DFT results

Within MACE-MPA-0 (machine-learned potential), La6SbBi5 [C2/m] (+1.5% uniaxial strain along [100]) is found to have a volume per atom of 37 Å³ per atom.

C10H12N2O8S2 [P-1] (at 2 GPa) was studied in rVV10 (remark: without LO-TO splitting), where its highest optical phonon frequency at Γ equals 3211 cm⁻¹.

Within MVS, YLaNa2S4 [I-4m2] (remark: doubtful) is found to have a directionally averaged hole effective mass (harmonic mean) of 1.316 m_0.

Y6AsP4Bi [C2/m] (-0.8% uniaxial strain along [001]) was studied in DFT-HSE06, where its calculated E_g equals 0.0 eV.